First-principles data

Compound	Space group	Theory	Result
ordered MgSn0.5Si0.5N2	I-4, No. 82	r2SCAN meta-GGA	lowest optical-branch frequency at the BZ center (negative for an imaginary mode) 235.5 1/cm; relative permittivity εr (electronic contribution, averaged over directions) 4.805; polarization-averaged long-wavelength refractive index 2.192; extraordinary minus ordinary refractive index 0.083
IrKCs2H6	Fm-3m, No. 225	DFT-LDA	formation energy -0.50 eV per atom